r2SCAN+rVV10 gives YAgTeSe in No. 4 (T = 300 K) a lattice thermal conductivity within one 100 nm grain (a) of 0.69 W/(m K), a lattice thermal conductivity within one 100 nm grain (b) of 0.86 W/(m K) and a lattice thermal conductivity within one 100 nm grain (c) of 0.80 W/(m K).

r2SCAN + SOC predicts that CB electrons in wurtzite indium arsenide in No. 186 (remark: The undoped crystal's own electrons and holes change the coefficient by 10 μV/K or more up to 10¹⁸ per cm³ at 600 K and up to 10¹⁸ at 900 K, and the second set's often at heavier doping and lower temperature too. Those values hang on the gap, and on giving electrons and holes the same relaxation time. r2SCAN usually makes a gap too narrow. HSE06 gives these bands a gap of 0.36 eV) has a Seebeck coefficient at 300 K (doping 1e+18 per cm³) of -74 μV/K and a Seebeck coefficient at 300 K (doping 1e+19 per cm³) of -32 μV/K.

r2SCAN + SOC gives CB electrons in NaZn(SO$_4$)F in No. 15 a Seebeck coefficient at 600 K (doping 1e+18 per cm³) of -497 μV/K, a Seebeck coefficient at 600 K (doping 1e+19 per cm³) of -301 μV/K and a Seebeck coefficient at 600 K (doping 1e+20 per cm³) of -126 μV/K.

HSE06 + SOC gives hole carriers in ZnHfN$_2$ in No. 122 a highest power factor over relaxation time (300 K) of 36 ×10¹⁰ W/(m K² s), a highest power factor over relaxation time (600 K) of 55 ×10¹⁰ W/(m K² s) and a highest power factor over relaxation time (900 K) of 59 ×10¹⁰ W/(m K² s).

DFT (r2SCAN) gives Ba$_3$Lu$_2$O$_7$ in No. 139 a formation energy of -3.00 eV/atom.

r2SCAN + SOC gives hole carriers in Ag$_2$CdGeS$_4$ in No. 121 (remark: The undoped crystal's own electrons and holes change the coefficient by 10 μV/K or more up to 10¹⁸ per cm³ at 900 K, and the second set's often at heavier doping and lower temperature too. Those values hang on the gap, and on giving electrons and holes the same relaxation time. r2SCAN usually makes a gap too narrow. HSE06 gives these bands a gap of 1.63 eV) a highest power factor over relaxation time (300 K) of 18 ×10¹⁰ W/(m K² s), a highest power factor over relaxation time (600 K) of 41 ×10¹⁰ W/(m K² s) and a highest power factor over relaxation time (900 K) of 54 ×10¹⁰ W/(m K² s).

DFT (r2SCAN) predicts that RhNbO$_4$ in No. 109 (remark: signs depend on the cell's orientation) has a second-harmonic coefficient (d31) of -40.7 pm/V and a second-harmonic coefficient (d33) of -20.5 pm/V.

r2SCAN+U predicts that Mn$_3$Nb$_6$O$_{11}$ in No. 164 has a mean on site force constant (Mn) of 147 N/m, a mean on site force constant (Nb) of 391 N/m and a mean on site force constant (O) of 186 N/m.